Simulation summary

Cr segregated at the Σ7 (21-30)[0001] symmetric tilt grain boundary in hcp Ru, area per solute atom of 0.61 nm²
functional: r²SCAN
remark: only its sign was checked against measurements; the host has moments that may be an artifact
Rice-Wang change in the work of separation per solute atom (negative if embrittling) (solute at its most stable site on either fracture surface): -0.18 eV
change in the work of separation per area (solute at its most stable site on either fracture surface): -0.05 J/m²

H-covered Ge(001)-2×1, reaction H* + H* → H2(g) (recombinative desorption) at neighbouring atoms of two dimers in one row (Ge-H and Ge-H), 2.56 nm² cell
functional: transition-state theory on r²SCAN+rVV10
remark: this method missed its lab check on barriers
log10 of the rate constant of crossing the barrier in s⁻¹ (300 °C): -0.9
log10 of the rate constant of crossing the barrier in s⁻¹ (400 °C): 1.2
log10 of the rate constant of crossing the barrier in s⁻¹ (500 °C): 2.8

aluminum (space group No. 225), H_i at the pure edge dislocation, b = (1/2)⟨110⟩,, 1/2⟨110⟩(111) slip system, dislocation line along ⟨112⟩, one defect every 9.8 Å along the dislocation
functional: RPBE on PBEsol geometries
remark: the same calculation in r2SCAN missed its lab check; may be wrong, to judge by measurements
binding energy to the dislocation (positive if they attract): 0.16 eV

silicon, magnesium at a substitutional site (Mg_Si), charge 0, C3v but nearly Td symmetry, atom: the defect's Mg, with 4 Si as neighbours
functional: PBEsol at r²SCAN's lattice
single-atom (Einstein) wavenumber (stiffest axis, with all other atoms held, 64-site cell, one k-point): 289 cm-1

gaseous Ta(NtBu)(OH), name: (tert-butylimido)(hydroxo)tantalum
functional: ωB97M-V//ωB97X-D3(BJ)
remark: spin-contaminated
ground-state spin multiplicity: 1

Hf0.5Zr0.5O2 in the antipolar Pbca structure with a cation-site Ti doping level of 6.25%, in-plane cell vectors of the polar phase's (001) plane scaled by 0% biaxial strain, own orientation of lowest energy, one special quasi-random Hf15Zr15Ti2O64 cell
functional: r²SCAN+rVV10
remark: not checked against measurements
energy relative to the polar Pca21 film: -12.2 meV per formula unit

gas-phase dissociative ionization e⁻ + Nb(NtBu) → Nb⁺ + NtBu + 2 e⁻
functional: B2GP-PLYP-D3(BJ)//ωB97X-D3(BJ)
remark: not checked against measurements; an atom's spin-orbit lowering may be too small
thermochemical threshold energy at 0 K: 12.25 eV

zinc-blende InP (space group F-43m), interstitial Cu, charge +1, no free-carrier scattering, 1e20 defects/cm³
functional: r²SCAN + T-matrix and Boltzmann transport
remark: this method missed its lab check on dopants that give free carriers; the defect's scattering is probably a little low; rough, as an atom is too loosely held to be harmonic
reduction of the lattice thermal conductivity at 300 K: 60 %
added thermal resistivity at 300 K: 24 m K/kW

4H-SiC (space group P63mc), Pt on Si's site, on the hexagonal site of Si, net spin 2 μB at charge 0 and 3 μB at charge -1
functional: HISS
remark: the spin is unsure; such values missed their lab check
emission width at 0 K (electron capture at charge 0): 0.39 eV
emission width at 0 K (hole capture at charge -1): 0.36 eV

amorphous mixed oxide of indium, gallium and zinc in the atomic proportions 1:1:2, O atom (bonded to 1 In, 1 Ga and 2 Zn at 1.82 to 2.27 Å), undefected host, quenched structure no. 4
functional: LAK on r²SCAN geometries
remark: such values missed their lab check; a learned potential made the glass
quadrupole coupling C_Q of ¹⁷O: 3.05 MHz

vacuum-separated Hf0.5Zr0.5O2 (011) slab containing 3 cation planes and constructed from the antipolar orthorhombic structure (space group Pbca), indexed with a = 10.0 Å, b = 5.2 Å, c = 5.1 Å, alternating Hf/Zr layers, no adsorbates
functional: r²SCAN+rVV10
remark: not checked against measurements; the film left that phase as it relaxed, and what it became depends on the search
mean bond length of O bound to 2 cations (at the face with the lower vacuum level): 1.97 Å
mean Bader charge of O bound to 2 cations (at the face with the lower vacuum level): -1.26 e
mean bond length of O bound to 3 cations (at the face with the lower vacuum level): 2.13 Å
mean Bader charge of O bound to 3 cations (at the face with the lower vacuum level): -1.33 e

gallium(III) nitride, germanium on the nitrogen site (Ge_N), charge +2, spin 3/2, about C3v symmetry, nucleus: Ge with 4 Ga at 2.39 to 2.41 Å, part of the defect and with the most spin
functional: r²SCAN on HSE06 geometries
remark: the isotropic part lacks core polarization
isotropic ⁷³Ge hyperfine coupling a: 15.7 MHz
axial ⁷³Ge hyperfine coupling b (A∥ = a + 2b): -0.17 MHz

(101) surface of α-cristobalite SiO2 with a single-silanol density of 4.9 nm⁻², O atom (in Cl3HOW; bonded to H and W) of the adsorbed product of the step O-WCl4* + H2O → O-WCl3(OH)* + HCl (earlier: WCl5 binds at O-H and loses Cl as HCl), adsorbate coverage of 0.61 per nm²
functional: PBEsol ΔSCF on r²SCAN+rVV10 geometries
remark: not checked against measurements; the product may have lower forms; less sure, as electrons probably drifted into a level that the hole pulls down
core-level O 1s binding-energy shift (relative to O bonded to 2 H in gaseous H2O): -1.88 eV

TaF5 adsorbed on bare Co(0001), coverage 1.19 per nm², intact
functional: rev-vdW-DF2
remark: the same calculation in r2SCAN+rVV10 missed its lab check; counts from the monomer, though the vapour can be largely dimers
adsorption energy (negative if bound): -0.62 eV

titanium trialuminide (space group No. 139), (1 0 1) slab, outer planes as cut: Al/Ti/Al/Al at depths of 0.0/0.9/1.8/2.6 Å, axes: 3.8 × 3.8 × 8.6 Å
functional: r²SCAN+rVV10//rev-vdW-DF2
remark: not checked against measurements
surface energy (at mid-range chemical potentials): 2.5 J/m²

gas-phase dissociation AlCl2(OtBu)⁻ → AlCl(OtBu) + Cl⁻
functional: ωB97M-V//ωB97X-D3(BJ)
remark: not checked against measurements
dissociation energy at 0 K: 2.33 eV